Calculated properties

Compound, Symmetry, Case, Functional, Remark, Result
3C-SiC crystal (F-43m) with 3.0×10²¹ boron atoms per cubic centimeter incorporated on 6.25% of its silicon sites, -, "periodic array of neutral dopants, at the undoped r2SCAN lattice, no spin-orbit coupling", TASK on r2SCAN geometries, the same calculation in HSE06 missed its lab check, optical (conductivity) effective mass of holes 0.684 m_e; unscreened plasma energy ħω_p 2.47 eV
clean (0001) facet of Ru, -, "reaction [C5H14NSi]* + HfCp2Cl2 → Cl* + [C5H14NSi]Hf(C5H5)2Cl* (HfCp2Cl2 = dichlorobis(cyclopentadienyl)hafnium) at a full inhibitor layer of (dimethylamino)trimethylsilane (bound by SiMe3(NMe2) → SiC5H14N* + ½ H2; 1.9 per nm²), 1.57 nm² cell", rev-vdW-DF2//r2SCAN+rVV10, not checked against measurements, ΔE_rxn (separated reactants → adsorbed products) 0.20 eV
amorphous In-Ga-Zn-O (In:Ga:Zn = 4:2:3), -, "Zn atom (bonded to 4 O; 3.52 Å from the defect) at an O vacancy (charge +2; the missing O was bonded to 1 In, 1 Ga and 2 Zn; nearest metals Zn at 2.1 Å, In at 2.5 Å, Ga at 2.6 Å, Zn at 2.7 Å and Zn at 3.5 Å)", LAK on r2SCAN geometries, such values missed their lab check; a learned potential made the glass; includes a lasting rearrangement of the glass, ⁶⁷Zn quadrupolar coupling constant C_Q 14.0 MHz
P42/nmc tetragonal Hf₀.₅Zr₀.₅O₂ containing 3.12% silicon on the metal sites, -, "stress-free, one quasi-random Zr16Hf15SiO64 cell", HSE06 on r2SCAN+rVV10 geometries, the same calculation in r2SCAN+rVV10 missed its lab check, relative energy with respect to the ferroelectric Pca2_1 phase 4.8 meV per formula unit
ordered Ga₀.₁₂₅Al₀.₈₇₅N, "Cm, #8", "Fe incorporated on the Ga sublattice, an ordered alloy", r2SCAN, -, number of unpaired spins in charge state +2 3; number of unpaired spins in charge state +1 4; number of unpaired spins in charge state 0 5; number of unpaired spins in charge state -1 4; Fe local moment for q = +2 (PAW sphere) 2.66 Bohr magnetons; Fe local moment for q = +1 (PAW sphere) 3.35 Bohr magnetons
gas-phase dissociation N2F4⁻ (in loosely held pieces) → NF2⁻ + NF2, -, parent molecule: tetrafluorohydrazine, ωB97M-V//ωB97X-D3(BJ), not checked against measurements, dissociation energy (T = 0 K) 1.77 eV
zinc-blende AlP, F-43m, "vacancy on Al's site, charge -3, no free-carrier scattering", PBEsol (partly with r2SCAN force constants) + T-matrix and Boltzmann transport, the same calculation in r2SCAN missed its lab check on dopants that give free carriers; the defect's scattering is probably a little low; the change in the bonds probably reaches beyond the atoms calculated; a lower structure may have been missed; this charge state may not be the stable one, defect density threshold for 10% suppression of κ_ph at T = 300 K 4.3e+18 cm^-3; defect density threshold for 50% suppression of κ_ph at T = 300 K 6.7e+19 cm^-3
Y-doped wurtzite Al₀.₇₅Sc₀.₂₅N with Y on 8.33% of cation sites, -, "stress-free, one quasi-random Al32Sc12Y4N48 cell, uniform polarization reversal through the layered hexagonal structure", PBEsol, -, spontaneous polarization P_s (half the switched charge along c) 107.0 μC/cm2
gaseous SiFCl, -, name: chlorofluorosilylene, binary-encounter-Bethe (BEB) theory on Hartree-Fock orbitals with an ωB97M-V threshold, not checked against measurements, E(σ_max) for electron-impact ionization 74 eV
Ru(Me-amd)2(CO)2 adsorbed on Ru/Si-terminated CsCl-type RuSi(110), -, "Me-amd: N,N'-dimethylacetamidinate", r2SCAN+rVV10//rev-vdW-DF2, the same calculation in rev-vdW-DF2 missed its lab check, "adsorption energy E_ads (negative = bound) -1.16 eV; formation energy with Ru(s), CH₄(g), NH₃(g), H₂O(g) and H₂(g) as reference species 13.77 eV"
low-density amorphous InGaZnO₄ (4.75 g/cm³), -, "O atom (bonded to 1 In, 1 Ga and 1 Zn at 1.84 to 2.00 Å), defect-free, quenched sample 7", r2SCAN, such values missed their lab check; a learned potential made the glass, ¹⁷O quadrupole coupling C_Q (eQV_zz/h) 5.07 MHz; EFG asymmetry parameter η 0.67
gaseous NbCl4(SMe), -, name: tetrachloro(methanethiolato)niobium, binary-encounter-Bethe (BEB) theory on Hartree-Fock orbitals with an ωB97M-V threshold, not checked against measurements; Hartree-Fock's electronic state may differ from DFT's, maximum total EI cross section 21.7 Å²; E(σ_max) for electron-impact ionization 72 eV
Ge dangling bond (backed by three Si) with added H near the interface of SiO2 on relaxed Si0.75Ge0.25(001), -, 0.6 Å into the Si0.75Ge0.25 from interface 2, HSE06, one site in one model, M_tot (spin) for charge state 0 0.00 Bohr magnetons
amorphous In-Ga-Zn-O (In:Ga:Zn = 4:1:1), -, "In atom (neighbours O at 2.13, 2.22, 2.25, 2.27 and 2.36 Å; H at 1.91 Å; nearest metal Ga at 3.17 Å; 1.91 Å from the defect) at an O vacancy holding one H (charge +1; as H on metal; the missing O was bonded to 3 In and 1 Ga; nearest metals In at 2.1 Å, Ga at 2.2 Å, In at 2.3 Å, In at 2.7 Å and Zn at 3.0 Å)", r2SCAN, "not checked against measurements; a learned potential made the glass; without the cell's charged background, about 0.2 eV higher per unit of positive charge; with the core hole its sign may differ", "In 1s binding energy shift without final-state effects, relative to the In average in the defect-free film 0.76 eV; initial-state chemical shift of the In 1s XPS binding energy from the same atom's defect-free value 0.38 eV"
Mo(110)-(2×1) with 0.5 ML of O in threefold hollow sites, -, "C atom (bonded to 3 H and C; one of 2 alike) of intact adsorbed AlMe2(OiPr), coverage 0.89 per nm²", RPBE ΔSCF on r2SCAN+rVV10 geometries, "its lab check passed, but had no case like this; at best metastable, as a reacted form is lower", Fermi-referenced C 1s XPS binding energy calibrated to a single measured peak 284.53 eV
IrH(CO)₂ adsorbate on Ir(111), -, -, rev-vdW-DF2, -, q_Bader(ads) 0.06 e; change in work function due to adsorption of one adsorbate per 1.03 nm² -0.14 eV; maximum harmonic vibrational wavenumber of the adsorbate 2038 cm⁻¹